DFT results

r²SCAN+rVV10 gives a ZrSe2/CuBiP2Se6 heterostructure (monolayer on polar monolayer) (√3×√3/1×1 supercell, twist angle 30°, polar layer strained to match, its polarization pointing toward ZrSe2, which is on its Cu side) (remark: not checked against measurements) a VBO (ZrSe2 − polar layer) of -0.209 eV, a valence band edge E_v of ZrSe2 referenced to the vacuum level beneath the polar layer of -6.200 eV, a CBO (ZrSe2 CBM minus polar-layer CBM) of -1.013 eV and a ZrSe2 CB edge vs. vacuum below the polar layer of -5.352 eV.